* GaInSSe (space group No. 31), +2% (001) biaxial strain: GLLB-SC theoretical band gap 2.45 eV